DFT results

1. beta-N4Si3, defect pair of B incorporated on the Si sublattice and C incorporated on the Si sublattice (B_Si–C_Si), net spin 1 μB at charge 0 and 0 μB at charge -1, in a metastable form at charge -1: DFT-HSE06 (remark: the pair isn't bound at some charges; such values missed their lab check) PL band width W(0 K) for electron capture by the 0 state 0.66 eV, PL band width W(0 K) for hole capture by the -1 state 0.60 eV